With PBE, we obtain for a (100) film of CoB (about 8 Å thick) a work function Φ of 4.35 eV.